Simulation summary

Q: What does HSE06 hybrid DFT give for an Ir atom occupying a Zr lattice site (Ir_{Zr}) in monoclinic ZrO2 (P2_1/c) (spin-3/2 center with charge +2 and roughly C1 symmetry)?
A: The sum of Ir atomic spin populations is 1.63 electrons, the sum of O atomic spin populations is 1.35 electrons and the sum of Zr atomic spin populations is 0.02 electrons.